First-principles data

Calculations on elemental sulfur (Cmcm) (at a pressure of 6 GPa) with r2SCAN+D3(BJ) yield a min. optical phonon freq. at Γ (imag. as negative) of 97.38 cm⁻¹. With DFT (PBEsol), we obtain for V6Mo3Al2Zn (Immm) a min. optical phonon freq. at Γ (imag. as negative) of 77.91 cm⁻¹. With r2SCAN meta-GGA, we obtain for In4PAsSb2 (Pmm2) ((001) in-plane biaxial strain of +0.5%) a min. optical phonon freq. at Γ (imag. as negative) of 37.52 cm⁻¹. With PET-OMat-S+D3(BJ) (machine-learned potential), we obtain for ZrS2 (P63mc) (+3% uniaxial strain along [11-20]) a min. optical phonon freq. at Γ (imag. as negative) of 28.61 cm⁻¹. Calculations on MnRh2Sb (Fm-3m) (constrained to the MnCo2Sb lattice) with DFT (PBEsol) yield a min. optical phonon freq. at Γ (imag. as negative) of 118.4 cm⁻¹. Calculations on Zr2WTi3 (R-3m) with HSE06 hybrid DFT yield a min. optical phonon freq. at Γ (imag. as negative) of -82.64 cm⁻¹. With PET-OMAD-S (machine-learned potential), we obtain for Sc3Ir2Cu (P4/mmm) a min. optical phonon freq. at Γ (imag. as negative) of 79.54 cm⁻¹. Calculations on CClN (Pmmn) with HSE06+D3 yield a min. optical phonon freq. at Γ (imag. as negative) of 59.28 cm⁻¹.